Computed values

Calculations on K3Ag2CrF9 (No. 164) with r²SCAN+U yield a ⟨V_Bader⟩(K) of 20.3 Å³, a ⟨V_Bader⟩(Ag) of 15.8 Å³, a ⟨V_Bader⟩(Cr) of 7.4 Å³ and a ⟨V_Bader⟩(F) of 15.0 Å³.

Calculations on Tl2PmDyS4 (No. 10) with r²SCAN+rVV10 yield an electron effective mass for density of states calculations of 1.9 m0, an effective conduction band density of states (300 K) of 6.4e+19 cm^-3, an energy offset of the second conduction band from the first of 0.02 eV, a valence-band hole effective mass of 0.36 m0, a valence-band density-of-states effective mass of 0.38 m0 and an effective density of states for holes at T = 300 K of 6e+18 cm^-3.

With HSE06, we obtain for SrMg3Sn2 (No. 12) a calculated electronic band gap of 0.00 eV.

With r2SCAN, we obtain for Zn3Ga7 (No. 12) an unscreened intraband plasma energy of 10.67 eV, a minimum unscreened plasma energy over polarizations of 10.34 eV, a first (lowest) plasmon energy of 13.63 eV, a plasmonic quality factor −ε_1/ε_2 at 633 nm of 3.1, a total solar absorptance of an opaque surface of 8 % and a luminous transmittance T_lum for a 10 nm thin film of 9 %.